LiGaMn<sub>2</sub>O<sub>6</sub> in R3, spins ferromagnetic | r2SCAN | computed energy gap 1.25 eV
MnRu<sub>4</sub>Pb<sub>3</sub> in I4/mmm | HSE06 | N(E) within ~0.4 eV of E<sub>F</sub> 0.369 states/eV per atom | highest spin moment of any atom 4.370 Bohr magnetons
C<sub>4</sub>H<sub>3</sub>OsO<sub>4</sub>P in Cc, on the lattice of C4H3FeO4P | M06-2X | computed energy gap 6.81 eV
K3AlF6 in Fm-3m, started as Immm | WC (remark: doubtful: it includes the strain energy of another functional's geometry) | relative energy vs. the Fm-3m polymorph 0.05 meV per atom
NbW<sub>5</sub>Mo<sub>2</sub> in P4<sub>2</sub>/mmc | PET-OMat-S (machine-learned potential) | mean atomic volume 16.3 Å3/atom
SrMg<sub>5</sub>Se<sub>6</sub> in C2/m | r2SCAN | E<sub>f</sub> -1.57 eV atom⁻¹
MoAg<sub>2</sub> in Immm | WC (remark: doubtful: it includes the strain energy of another functional's geometry) | E<sub>f</sub> 0.61 eV atom⁻¹
Zr2Se3Te in C2/m, +1.5% uniaxial strain along [010] | rev-vdW-DF2 | mean atomic volume 26.7 Å3/atom